Calculated properties

crystal & symmetry & theory & result \\
\hline
CaPbMg14Te16 & P-4m2 & r²SCAN & shear modulus 9 GPa; Young's modulus 25 GPa \\
LiLa$_{2}$TaO$_{6}$ & P2$_{1}$/c & HSE & computed band gap 5.63 eV \\